{"formula": "CsK2At3", "sg": "P-3m1", "xc": "N12", "theoretical bandgap [eV]": 2.93}
{"formula": "ZrYBa2O6", "sg": "#12", "case": "+1.2% (001) biaxial strain", "xc": "r2SCAN meta-GGA", "DOS near E_F (about ±0.2 eV) [states/eV per atom]": 1.007, "E_strained − E_unstrained [meV per atom]": 2.636, "average in-plane normal stress (+ tensile, − compressive) [GPa]": 2.281}
{"formula": "LaAlPAs", "sg": "Cm", "xc": "PET-OMat-S (machine-learned potential)", "bulk modulus B [GPa]": 56}
{"formula": "In6PSb5", "sg": "C222", "case": "+4.5% shear strain between [100] and [010]", "xc": "DFT-LDA", "theoretical bandgap [eV]": 0.00}